Calculated properties

## Mn$_{3}$Sc$_{4}$Cr$_{2}$O$_{12}$ (001) surface [I4$_{1}$/amd, tetragonal]
PET-MAD results
adsorption energy of whole H2 by a learned potential, which relaxed the structures: -0.60 eV

## MgNiSi (001) surface [P4/nmm, tetragonal]
PET-MAD results
adsorption energy of whole H2 by a learned potential, which relaxed the structures: -0.08 eV

## gamma-ZrNiH$_{3}$ (021) surface
PET-MAD results
adsorption energy of whole H2 by a learned potential, which relaxed the structures: -0.22 eV

## spinel MgV$_{2}$O$_{4}$ (311) surface [Fd$\bar{3}$m, cubic]
PET-MAD results
adsorption energy of whole H2 by a learned potential, which relaxed the structures: -0.33 eV

## SnMoO$_{3}$ (0001) surface [R$\bar{3}$, rhombohedral]
PET-MAD results
adsorption energy of whole H2 by a learned potential, which relaxed the structures: -0.11 eV